Computed values

Calculations on Ba2SrWSe6 (C2/m) with PET-MAD-S 1.6 (machine-learned potential) (remark: without LO-TO splitting) yield a highest-frequency Γ mode without LO–TO splitting of 256 cm^-1.

Calculations on NdBiTe (P4/nmm) with PET-OMat-S (machine-learned potential) (remark: without LO-TO splitting) yield a highest-frequency Γ mode without LO–TO splitting of 121 cm^-1.

Calculations on FePdAl$_{2}$ (P4/mmm) with SevenNet-0 (machine-learned potential) (remark: without LO-TO splitting) yield a highest-frequency Γ mode without LO–TO splitting of 374 cm^-1.

With MACE-MPA-0 (machine-learned potential), we obtain for ordered AlP$_{0.625}$As$_{0.375}$ (Pm) (remark: without LO-TO splitting) a highest-frequency Γ mode without LO–TO splitting of 440 cm^-1.